First-principles data

When Ba5Tm8Zn4O21 (I4/m) is calculated with HSE06 (remark: 4f levels left out), the computed energy band gap is 4.96 eV.
When Ag1 Ba2 Cl1 O2 (#166) is calculated with HSE06, the computed energy band gap is 4.03 eV.
When Ba1 Bi2 Sn4 (#12) is calculated with r2SCAN+rVV10, the computed energy band gap is 0.00 eV.
We ran HSE06 on LiGaGeO4 (R-3) and found that its computed energy band gap is 4.75 eV.
We ran HSE06 on Rb2KUF6 (P21/c) and found that its computed energy band gap is 1.59 eV.
We ran r2SCAN+rVV10 on Br7 Nb3 O1 (#156) and found that its computed energy band gap is 0.87 eV.
We ran HSE06 on YCm₄N₅ (#87) and found that its computed energy band gap is 0.00 eV.
When Cu2 Se5 Sr2 Zr1 (#12) is calculated with HSE06, the computed energy band gap is 0.66 eV.
We ran r2SCAN+U on F6 Fr2 Pu1 (#164) and found that its computed energy band gap is 2.23 eV.
We ran HSE06 on Ca1 Na1 Pa1 S4 (#74) and found that its computed energy band gap is 2.87 eV.
We ran r²SCAN on Cu1 Mn1 S4 (#14) and found that its computed energy band gap is 0.00 eV.
We ran HSE06 on Ce1 H3 Ir1 (#63) and found that its computed energy band gap is 0.00 eV.
We ran HSE06 on La3 O10 Os2 (#12) and found that its computed energy band gap is 1.21 eV.
We ran r2SCAN+rVV10 on K2 Nd1 Pm1 Te4 (#10) (remark: 4f levels left out) and found that its computed energy band gap is 1.49 eV.
When C₂₆H₃₆NiO₄P₂ (#2) is calculated with HSE06, the computed energy band gap is 3.28 eV.
We ran HSE06 on C₃H₆KO₇P (#19) and found that its computed energy band gap is 6.71 eV.
We ran HSE06 on MnCr2IrO8 (Cmmm) and found that its computed energy band gap is 0.00 eV.
We ran HSE06 on Be3Mn4Si3O12Te (P-43n) and found that its computed energy band gap is 4.43 eV.
We ran HSE06 on Eu1 O8 Sr2 V2 (#166) and found that its computed energy band gap is 1.65 eV.
We ran HSE06 on F7 K1 Pb2 Rb2 (#12) and found that its computed energy band gap is 4.89 eV.
We ran HSE06 on Cr5 S4 (#87) and found that its computed energy band gap is 0.00 eV.
We ran HSE06 on C1 Se5 Zr4 (#12) and found that its computed energy band gap is 0.00 eV.
We ran HSE06 on K₂Na₂P₄O₁₂·2H₂O (#2) and found that its computed energy band gap is 7.33 eV.
When NpAm2O6 (P-3m1) is calculated with HSE06, the computed energy band gap is 0.00 eV.